Q: What does DFT (PBEsol) give for neutral V_Al (site 8 of 9) in Pt5NiAl9 (P3m1) (45-atom cell, from the pure elements)?
A: The energy of formation is 2.87 eV.

Task: estimate the HSE06 hybrid DFT result for neutral V_F in K3NaP2O6F2 (P-3m1) (42-atom cell, from the pure elements).
Answer: energy of formation 5.55 eV

Q: What does r2SCAN meta-GGA give for neutral Hf_i in Hf5In3 (P63/mcm) (32-atom cell, In-rich)?
A: The energy of formation is 2.65 eV.

Task: estimate the DFT (PBEsol) result for neutral O_i in GeAl2O4 (Ama2) (42-atom cell, from the pure elements).
Answer: energy of formation -1.11 eV

Q: What does optPBE-vdW give for neutral V_B in Al2BAs3 (I-4m2) (30-atom cell, from the pure elements) (remark: doubtful: it includes the strain energy of another functional's geometry)?
A: The energy of formation is 1.01 eV.

Q: What does r2SCAN+D3(BJ)-ATM give for neutral Sn_Pd (site 4 of 5) in Pd12Sn3Bi (P4/mmm) (32-atom cell, from the pure elements)?
A: The energy of formation is 1.23 eV.

Task: estimate the optPBE-vdW result for neutral H_i in Ag2SnGeTe4 (Fmm2) (32-atom cell, from the pure elements) (remark: doubtful: it includes the strain energy of another functional's geometry).
Answer: energy of formation 0.79 eV

Q: What does r2SCAN meta-GGA give for neutral H_i in Au5Ag (Amm2) (36-atom cell, Ag-rich)?
A: The energy of formation is 0.82 eV.

Q: What does PET-OMAD-S (machine-learned potential) give for neutral Mo_Te (site 4 of 6) in TiMo3S2Te6 (P3m1) (36-atom cell, from the pure elements) (remark: doubtful: it includes the strain energy of another functional's geometry)?
A: The energy of formation is 4.05 eV.

Task: estimate the BLYP result for neutral V_Sb (site 2 of 2) in Sn2Sb2Te5 (Cm) (36-atom cell, from the pure elements) (remark: doubtful: it includes the strain energy of another functional's geometry).
Answer: energy of formation -0.16 eV

Task: estimate the HSE06 hybrid DFT result for a neutral Sb vacancy in Cs4Rb2SbBi (P-6m2) (32-atom cell, from the pure elements) (remark: doubtful: it includes the strain energy of another functional's geometry).
Answer: energy of formation 2.51 eV

Q: What does MACE-MPA-0 (machine-learned potential) give for a neutral Mg-on-Ru antisite in MgNbRuAl (F-43m) (32-atom cell, from the pure elements)?
A: The energy of formation is 2.84 eV.

Task: estimate the DFT (PBEsol) result for a neutral H vacancy in AgHS (C2/m) (24-atom cell, from the pure elements).
Answer: energy of formation 0.76 eV

Task: estimate the r2SCAN meta-GGA result for neutral Hf_Pd in HfPd2In (P4/mmm) (32-atom cell, from the pure elements).
Answer: energy of formation 1.52 eV

Q: What does DFT (PBEsol) give for a neutral O vacancy (next to 3 Li, 1 Mg and 2 Ru) in Li2MgRuO4 (P2/m) (32-atom cell, from the pure elements)?
A: The energy of formation is 3.52 eV.

Task: estimate the PET-OMat-S (machine-learned potential) result for neutral V_Zn (site 3 of 3) in Sr4Zn3Si (Pmm2) (32-atom cell, from the pure elements).
Answer: energy of formation 0.73 eV

Task: estimate the HSE06 hybrid DFT result for neutral V_Ag in TaCo4Ag (F-43m) (24-atom cell, from the pure elements) (remark: doubtful: it includes the strain energy of another functional's geometry).
Answer: energy of formation 1.53 eV

Task: estimate the DFT (PBEsol) result for neutral Ga_B in In2GaBAs4 (Pmm2) (32-atom cell, from the pure elements).
Answer: energy of formation -1.77 eV

Task: estimate the HSE06 hybrid DFT result for neutral V_Nb (site 5 of 5) in Nb11W (Immm) (36-atom cell, Nb-rich) (remark: doubtful: it includes the strain energy of another functional's geometry).
Answer: energy of formation 3.37 eV

Task: estimate the DFT-LDA result for a neutral Pd vacancy in Cs2PdH4 (P42/mnm) (28-atom cell, from the pure elements) (remark: doubtful: it includes the strain energy of another functional's geometry).
Answer: energy of formation 2.26 eV

Task: estimate the optB88-vdW result for neutral Ca_Mg in BaCaMgZn (F-43m) (32-atom cell, from the pure elements) (remark: doubtful: it includes the strain energy of another functional's geometry).
Answer: energy of formation 0.71 eV

Q: What does HSE06 hybrid DFT give for neutral V_In (site 1 of 4) in CaLa2In9 (P4/mmm) (24-atom cell, from the pure elements) (remark: doubtful: it includes the strain energy of another functional's geometry)?
A: The energy of formation is 0.91 eV.

Task: estimate the HSE06 hybrid DFT result for neutral B_i in Zr3NiAuCuAl3 (P3) (27-atom cell, from the pure elements) (remark: doubtful: it includes the strain energy of another functional's geometry).
Answer: energy of formation 0.65 eV

Q: What does DFT (PBEsol) give for neutral Zn_Au (next to 1 Zn) in Ba6PtAu2Zn (R3) (30-atom cell, from the pure elements)?
A: The energy of formation is 1.30 eV.